When Mo (Im-3m) is measured, the mean surface energy is 1.96 J/m² (solid-vapor, at the melting point). Calculations on the (111) facet of molybdenum (Mo) [Im-3m, #229] (8.1 Å film) with BLYP (remark: doubtful: it includes the strain energy of another functional's geometry) yield a surface energy of 2.42 J/m². With GGA-PBEsol, we obtain for the (11-20) surface of TiMoAlC [P-3m1] (7.6 Å film) a surface energy of 2.79 J/m². Calculations on the (010) facet of HZO (HfZrO4) [P2_1/m, #11] (3.6 Å film) with SevenNet-l3i5+D3(BJ) (machine-learned potential) yield a surface energy of 1.16 J/m². With RPBE, we obtain for the (11-20) facet of Mg2Cd2Se3Te [P3m1, #156] (6.6 Å film) (remark: doubtful: it includes the strain energy of another functional's geometry) a surface energy of 0.25 J/m². Calculations on the (10-10) facet of MoSiC2 [P6_3mc, #186] (10.7 Å film) with PET-OMAD-S (machine-learned potential) yield a surface energy of 1.72 J/m². With r2SCAN+SOC, we obtain for the (100) facet of ThCu2Si2 [P4/nmm, #129] (6.1 Å film) (remark: doubtful: it includes the strain energy of another functional's geometry) a surface energy of 1.56 J/m². With LDA, we obtain for the (11-20) facet of hexagonal close-packed yttrium (10.8 Å film) (remark: doubtful: it includes the strain energy of another functional's geometry) a surface energy of 1.18 J/m². Experimentally, Fe (phase not stated) has a mean surface energy of 2.1 J/m² (generally measured just below melting point). Calculations on the (110) facet of iron (Fe) [Fm-3m, #225] (6.0 Å film) with revPBE (remark: doubtful: it includes the strain energy of another functional's geometry) yield a surface energy of 2.99 J/m². Calculations on the (11-20) surface of CuPt-ordered InGaAs2 [R3m] (10.4 Å film) with PBE+D3(BJ) (remark: doubtful: it includes the strain energy of another functional's geometry) yield a surface energy of 0.69 J/m². In the lab, W (Im-3m) shows a mean surface energy of 2.9 J/m². Calculations on the (111) facet of alpha-tungsten (10.0 Å film) with EAM (force field) yield a surface energy of 3.33 J/m². Calculations on the (001) facet of ZrSi2-type hafnium digermanide (3.8 Å film) with MACE-MPA-0 (machine-learned potential) yield a surface energy of 1.18 J/m². With GGA-PBE, we obtain for the (11-20) facet of InGa2Sb2As [P3m1, #156] (4.3 Å film) (remark: doubtful: it includes the strain energy of another functional's geometry) a surface energy of 0.32 J/m². Calculations on the (110) facet of half-Heusler TaFeSb (10.5 Å film) with WC (remark: doubtful: it includes the strain energy of another functional's geometry) yield a surface energy of 2.41 J/m². With PET-OMAD-S (machine-learned potential), we obtain for the (010) surface of TiMo2 [Fmmm] (11.4 Å film) a surface energy of 2.54 J/m². With GGA-PBEsol, we obtain for the (11-20) facet of LiSbTe2 [P-3m1, #164] (4.3 Å film) a surface energy of 0.32 J/m². Calculations on the (100) facet of Ti5NbN6 [C2/m, #12] (19.1 Å film) with MACE-MPA-0 (machine-learned potential) yield a surface energy of 1.25 J/m².